Calculated properties

Formula & Space group & Method & ΔE$_{f}$ [eV per atom] \\
\hline
NiFe & C2/c, monoclinic & MACE-MPA-0 (machine-learned potential) & -0.01 \\
LaBrCl2 & Pm & PBEsol & -2.40 \\